hexagonal Al1 Pt2 Ti1 in #194; r2SCAN; E_form: -1.06 eV/atom
orthorhombic Br6 Li2 Pa1 in #58; r²SCAN+rVV10; G-modulus: 13 GPa; elastic modulus (E): 32 GPa
SrCaInTaO6 in Pc; r2SCAN; G-modulus: 81 GPa; elastic modulus (E): 209 GPa
(0 1 0) triclinic O11 P2 Si3 surface in #1; r²SCAN+rVV10; surface energy per unit area: 1.32 J m-2
monoclinic C36 W35 in #8; r2SCAN; volume per atom: 10.5 Å³/atom
orthorhombic Au5 Zn1 in #65; r2SCAN; E_form: -0.09 eV/atom
orthorhombic O6 Sc2 W1 in #60; r²SCAN+U; volume per atom: 11.5 Å³/atom
calcite-type indium borate; HSE06; calculated direct gap E_g^dir: 5.28 eV